{"compound": "intermetallic Hf2CoCuSn2", "space_group": "P-4m2, tetragonal", "method": "r2SCAN", "magnetization M [μ_B/atom]": 0.00}
{"compound": "Mg3As2Te2Se4", "space_group": "R-3m, rhombohedral", "system": "temperature: 600, bands: hse06, carriers: electrons, doping: 19", "method": "AMSET without the carriers' screening of phonons (r2SCAN's bands fitted to HSE06's, with spin-orbit coupling)", "n-type carrier mobility at 600 K computed with AMSET [cm²/Vs]": 27, "electron drift mobility along the second-best axis at T = 600 K from AMSET [cm²/Vs]": 37, "Fröhlich scattering fraction for electrons in the impurity-free crystal at 600 K [%]": 95, "Fröhlich scattering rate for electrons in the pristine material at 600 K [per ps]": 152.0, "electron mobility at n = 10¹⁹ cm⁻³ and 600 K (AMSET) [cm²/Vs]": 25, "electrical conductivity σ calculated with AMSET for 10¹⁹ cm⁻³ electron doping at 600 K [S/cm]": 40}
{"compound": "intermetallic AgZn3", "space_group": "Pnma, orthorhombic", "method": "r2SCAN, Reuss's bound at 300 K", "bulk modulus in the Reuss approximation at T = 300 K from the r2SCAN meta-GGA [GPa]": 88.1}
{"compound": "titanium vanadium oxide (TiV2O7)", "space_group": "R-3, rhombohedral", "method": "r2SCAN+U", "magnetization M [μ_B/atom]": 0.00}
{"compound": "cesium copper niobium telluride (CsCu2NbTe4)", "space_group": "Ama2, orthorhombic", "method": "HSE06", "calculated energy band gap [eV]": 1.66}
{"compound": "LiGeAsO5", "space_group": "C2/m", "method": "r2SCAN", "cell volume per atom [Å^3/atom]": 10.7}
{"compound": "strontium hafnium sulfide (SrHfS3)", "space_group": "R-3, rhombohedral", "method": "r2SCAN", "calculated density [g/cm3]": 4.74, "signed distance to the hull of all other phases (positive above) [meV per atom]": 46, "cohesive energy (E_coh) [eV atom⁻¹]": 5.46}
{"compound": "ZrTiB4", "space_group": "P6/mmm", "system": "(11-24) surface", "method": "r2SCAN", "surface energy γ [J m⁻²]": 3.21}
{"compound": "beta-MgPd3", "space_group": "Pm-3m, cubic", "method": "r2SCAN", "cell volume per atom [Å^3/atom]": 15.2}
{"compound": "Hg3Cd5As4Br4", "space_group": "Pmm2", "method": "r2SCAN+rVV10", "cell volume per atom [Å^3/atom]": 30.1}
{"compound": "vanadium tungsten oxide (VWO4)", "space_group": "C2/m, monoclinic", "method": "r2SCAN", "calculated density [g/cm3]": 7.82, "signed distance to the hull of all other phases (positive above) [meV per atom]": -12, "cohesive energy (E_coh) [eV atom⁻¹]": 6.44}
{"compound": "Al2Ge2S7", "space_group": "Pmn2_1, orthorhombic", "method": "r2SCAN", "magnetization M [μ_B/atom]": 0.00}
{"compound": "La4O4Se2S", "space_group": "Amm2, orthorhombic", "method": "r2SCAN", "bulk modulus B [GPa]": 83}
{"compound": "Ga2Al4O9", "space_group": "P-3c1", "system": "temperature: 300", "method": "HSE06", "lattice thermal conductivity along the c axis at 300 K (BTE, HSE06) [W/(m K)]": 17.13}
{"compound": "praseodymium copper oxide (Pr4Cu4O11)", "space_group": "P2/m, monoclinic", "method": "r2SCAN+U", "calculated density [g/cm3]": 7.31}
{"compound": "intermetallic NbMo2Al", "space_group": "P4_122, tetragonal", "method": "r2SCAN", "cell volume per atom [Å^3/atom]": 15.8}
{"compound": "magnesium cadmium antimonide (MgCdSb4)", "space_group": "F222, orthorhombic", "system": "temperature: 300", "method": "Boltzmann equation in r2SCAN+rVV10", "Tr(κL)/3 at 300 K from DFT (r2SCAN) and the Boltzmann transport equation [W/(m K)]": 2.34, "smallest principal value of the lattice thermal conductivity tensor at 300 K from the Boltzmann transport equation with r²SCAN [W/(m K)]": 1.67, "highest-to-lowest directional ratio of lattice thermal conductivity κl at 300 K obtained by solving the BTE with r2SCAN force constants": 1.76, "average phonon broadening relative to mode frequency at 300 K from the BTE with the r2SCAN functional [%]": 1.60, "relative coherence contribution to the lattice thermal conductivity at 300 K (BTE, r2SCAN) [%]": 2.00}
{"compound": "HfGeO4", "space_group": "I41/a", "method": "r2SCAN", "modulus of rigidity [GPa]": 104, "Young's modulus E [GPa]": 272}
{"compound": "magnesium titanium oxide (Mg2Ti3O8)", "space_group": "P1, triclinic", "system": "(41-1) slab", "method": "r2SCAN", "surface energy γ [J m⁻²]": 1.32}
{"compound": "Ti2N2F", "space_group": "I4/mmm, tetragonal", "method": "PBEsol", "magnetization M [μ_B/atom]": 0.00}
{"compound": "lithium tantalum telluride (Li3TaTe4)", "space_group": "P-43m, cubic", "method": "HSE06", "calculated energy band gap [eV]": 2.49}
{"compound": "PtI2", "space_group": "R-3", "measured": "PtI2 (P21/c): density 7.65 g/cm³; PtI2 (phase not stated): cohesive energy 2.87 eV per atom (heats of formation)", "method": "r2SCAN", "calculated density [g/cm3]": 7.09, "signed distance to the hull of all other phases (positive above) [meV per atom]": 44, "cohesive energy (E_coh) [eV atom⁻¹]": 2.90}
{"compound": "Mg3InB4", "space_group": "P-6m2", "system": "spin-orbit: if heavy", "method": "anisotropic Eliashberg theory in r2SCAN", "superconducting transition temperature from anisotropic Eliashberg theory in r2SCAN, including any correction for spin-orbit coupling [K]": 9.2}
{"compound": "AlTi3N2", "space_group": "P63/mmc", "method": "r2SCAN", "bulk modulus B [GPa]": 194}